Simulation summary

optB86b-vdW on r²SCAN geometries run on Ni₂Al₃ in P3̄m1 finished: formation enthalpy = -0.6 eV atom⁻¹ [lab value: formation enthalpy = -282.4 kJ/mol, or -0.5854 eV/atom (hexagonal, 298 K)]